DFT results

r²SCAN+rVV10 run on Y5CsS8 (space group No. 12) finished: K/G = 1.85, longitudinal wave velocity = 4.52 km s⁻¹, S-wave velocity VS = 2.53 km s⁻¹, average acoustic velocity = 2.82 km s⁻¹, Debye temperature TD = 280 K, minimal lattice thermal conductivity (k_min) = 0.59 W m-1 K-1